DFT results

compound & space group & method & energy of formation [eV/atom] \\
\hline
CrF₆FeNa₂ & C2/m & DFT-PBE & -2.30 \\